LaCrSb3 (Pbcm) | r²SCAN+rVV10 | elastic constant (C44) 42.5 GPa | elastic constant (C55) 42.0 GPa | elastic constant (C66) 27.3 GPa
KErTe4 (P4/nbm) | r²SCAN+rVV10 (remark: 4f levels left out) | energy above hull 10 meV/atom | density 6.01 g/cm³ | formation energy with spin-orbit coupling -1.070 eV/atom
ErPtGe2 (Immm) | r2SCAN meta-GGA | states at Fermi level with spin-orbit coupling 0.26 per eV per atom
Ba6Mn5O15 (R32) | r²SCAN+U | volume 14.5 Å³/atom
SrPbMnBr6 (P-31c) | r²SCAN+U+rVV10 | theoretical least direct gap 3.53 eV | theoretical band gap with spin-orbit coupling 2.73 eV
Ag2CuTaS4 (Pmn21) | r²SCAN shifted to the HSE06 gap | refractive index at 589 nm (along a) 3.18 | refractive index at 589 nm (along b) 3.09 | refractive index at 589 nm (along c) 3.33
Ca3UHf2N6 (C2/m) | r2SCAN meta-GGA | nearest neighbours (Hf–N) 2.26 Å | nearest neighbours (U–N) 2.28 Å | nearest neighbours (Ca–N) 2.49 Å
Nb4VMo3 (Pmmm) | r2SCAN meta-GGA | volume 16.6 Å³/atom
MnSb4O6Cl2 (P212121) | HSE06 hybrid DFT | theoretical least direct gap 3.67 eV | theoretical band gap with spin-orbit coupling 3.63 eV
K3NpSn2S6 (C2/m) | r²SCAN+rVV10 | magnetic moment 0.00 μB/atom
Ca2MnIrO6 (P21/c) | r²SCAN+U | magnetic moment 0.20 μB/atom
Sr2RhSn2 (C2/m) | r2SCAN meta-GGA | unscreened plasma energy of free electrons 2.66 eV | least unscreened plasma energy over polarisations 1.60 eV | lowest plasmon 11.55 eV | sunlight absorbed by an opaque piece 50 % | daylight through a 10 nm film 35 % | width of hyperbolic range 0.00 eV